Computed values

| formula | symmetry | theory | remark | lowest plasmon energy ħω_p (highest-conductivity or averaged polarization) [eV] |
|---|---|---|---|---|
| Sc6FeAs2 | P-62m, No. 189 | r²SCAN+rVV10, for the best-conducting or the mean polarisation | above a zero of ε1 at 0.46 eV that is too damped to count | 15.60 |
| MgCu2 | P63/mmc, No. 194 | r²SCAN, for the best-conducting or the mean polarisation | - | 11.01 |